Simulation summary

amorphous Zn80Ge20 oxide; r2SCAN+rVV10 (remark: a learned potential made the glass); specific heat capacity in the harmonic approximation at 100 K: 0.238 J/g·K; specific heat capacity in the harmonic approximation at 150 K: 0.333 J/g·K; specific heat capacity in the harmonic approximation at 200 K: 0.405 J/g·K; specific heat capacity in the harmonic approximation at 250 K: 0.458 J/g·K; specific heat capacity in the harmonic approximation at 300 K: 0.497 J/g·K; specific heat capacity in the harmonic approximation at 400 K: 0.547 J/g·K
a-FeCoB (atomic ratio Fe:Co:B = 67:12:21); r2SCAN meta-GGA (remark: a learned potential made the glass); specific heat capacity in the harmonic approximation at 100 K: 0.228 J/g·K; specific heat capacity in the harmonic approximation at 150 K: 0.329 J/g·K; specific heat capacity in the harmonic approximation at 200 K: 0.391 J/g·K; specific heat capacity in the harmonic approximation at 250 K: 0.430 J/g·K; specific heat capacity in the harmonic approximation at 300 K: 0.456 J/g·K; specific heat capacity in the harmonic approximation at 400 K: 0.485 J/g·K
a-ZrPtP (atomic ratio Zr:Pt:P = 50:35:15); r2SCAN meta-GGA (remark: a learned potential made the glass); specific heat capacity in the harmonic approximation at 100 K: 0.143 J/g·K; specific heat capacity in the harmonic approximation at 150 K: 0.173 J/g·K; specific heat capacity in the harmonic approximation at 200 K: 0.187 J/g·K; specific heat capacity in the harmonic approximation at 250 K: 0.195 J/g·K; specific heat capacity in the harmonic approximation at 300 K: 0.199 J/g·K; specific heat capacity in the harmonic approximation at 400 K: 0.204 J/g·K
non-crystalline C:H (50 at.% C and 50 at.% H, density 1.605 g/cm³); r2SCAN+rVV10 (remark: a learned potential made the glass); specific heat capacity in the harmonic approximation at 100 K: 0.304 J/g·K; specific heat capacity in the harmonic approximation at 150 K: 0.512 J/g·K; specific heat capacity in the harmonic approximation at 200 K: 0.716 J/g·K; specific heat capacity in the harmonic approximation at 250 K: 0.921 J/g·K; specific heat capacity in the harmonic approximation at 300 K: 1.13 J/g·K; specific heat capacity in the harmonic approximation at 400 K: 1.53 J/g·K
a-NiFeCu (atomic ratio Ni:Fe:Cu = 60:34:6); r2SCAN meta-GGA (remark: a learned potential made the glass; some cells are partly ordered); specific heat capacity in the harmonic approximation at 500 K: 0.418 J/g·K; specific heat capacity in the harmonic approximation at 600 K: 0.421 J/g·K
amorphous Si26Ge24Te26Se24; r2SCAN+rVV10 (remark: a learned potential made the glass); specific heat capacity in the harmonic approximation at 100 K: 0.202 J/g·K; specific heat capacity in the harmonic approximation at 150 K: 0.247 J/g·K; specific heat capacity in the harmonic approximation at 200 K: 0.272 J/g·K; specific heat capacity in the harmonic approximation at 250 K: 0.288 J/g·K; specific heat capacity in the harmonic approximation at 300 K: 0.298 J/g·K; specific heat capacity in the harmonic approximation at 400 K: 0.308 J/g·K
non-crystalline Si–B–O–N (29.8 at.% Si, 9.9 at.% B, 32 at.% O and 28.3 at.% N); r2SCAN+rVV10 (remark: a learned potential made the glass); specific heat capacity in the harmonic approximation at 100 K: 0.215 J/g·K; specific heat capacity in the harmonic approximation at 150 K: 0.368 J/g·K; specific heat capacity in the harmonic approximation at 200 K: 0.507 J/g·K; specific heat capacity in the harmonic approximation at 250 K: 0.630 J/g·K; specific heat capacity in the harmonic approximation at 300 K: 0.736 J/g·K; specific heat capacity in the harmonic approximation at 400 K: 0.901 J/g·K
non-crystalline Hf₂₂.₇Sc₁₂.₈O₆₄.₅; r2SCAN+rVV10 (remark: a learned potential made the glass); specific heat capacity in the harmonic approximation at 100 K: 0.134 J/g·K; specific heat capacity in the harmonic approximation at 150 K: 0.205 J/g·K; specific heat capacity in the harmonic approximation at 200 K: 0.262 J/g·K; specific heat capacity in the harmonic approximation at 250 K: 0.303 J/g·K; specific heat capacity in the harmonic approximation at 300 K: 0.334 J/g·K; specific heat capacity in the harmonic approximation at 400 K: 0.372 J/g·K
non-crystalline Zr–Al–Hf–Y–O–N (17.5 at.% Zr, 11.5 at.% Al, 4.1 at.% Hf, 4.1 at.% Y, 55.3 at.% O and 7.5 at.% N); r2SCAN+rVV10 (remark: a learned potential made the glass); specific heat capacity in the harmonic approximation at 500 K: 0.550 J/g·K; specific heat capacity in the harmonic approximation at 600 K: 0.571 J/g·K
non-crystalline Ge₂₉.₆Pb₅.₆O₆₄.₈; r2SCAN+rVV10 (remark: a learned potential made the glass); specific heat capacity in the harmonic approximation at 100 K: 0.193 J/g·K; specific heat capacity in the harmonic approximation at 150 K: 0.270 J/g·K; specific heat capacity in the harmonic approximation at 200 K: 0.329 J/g·K; specific heat capacity in the harmonic approximation at 250 K: 0.377 J/g·K; specific heat capacity in the harmonic approximation at 300 K: 0.413 J/g·K; specific heat capacity in the harmonic approximation at 400 K: 0.465 J/g·K
amorphous Si33As9Te58; r2SCAN+rVV10 (remark: a learned potential made the glass); specific heat capacity in the harmonic approximation at 500 K: 0.268 J/g·K; specific heat capacity in the harmonic approximation at 600 K: 0.271 J/g·K
non-crystalline GeAsS (atomic ratio Ge:As:S = 8:12:80); r2SCAN+rVV10 (remark: a learned potential made the glass); specific heat capacity in the harmonic approximation at 500 K: 0.588 J/g·K; specific heat capacity in the harmonic approximation at 600 K: 0.596 J/g·K